Simulation summary

With WC, we obtain for wurtzite GaN in P63mc (+3% biaxial strain in the (10-10) plane, other dimensions held) a calculated bandgap of 1.30 eV. In experiments on unstrained GaN (wurtzite, P63mc), the band gap is 3.4 eV (at Γ).

With r²SCAN-L, we obtain for tetragonal BaMgO2 in P4/nmm a calculated bandgap of 2.90 eV.

Calculations on zinc silicate phase III with DFT-HSE06 yield a calculated bandgap of 4.71 eV. Experimentally, Zn2SiO4 (willemite, R-3) has a band gap of 5.4 eV.

With CAM-B3LYP, we obtain for orthorhombic In3AlAs2Sb2 in Cmm2 (uniaxial strain ε = -0.5% along [010]) a calculated bandgap of 2.81 eV.